Formula & Symmetry & Theory & Remark & Alloy formation enthalpy from the I4/mcm parent compounds Hf$_{2}$Ga and Hf$_{2}$Al [meV/atom] \\
\hline
ordered Hf$_{2}$Al$_{0.25}$Ga$_{0.75}$ & P422 & AM05 & doubtful: it includes the strain energy of another functional's geometry & -1.517 \\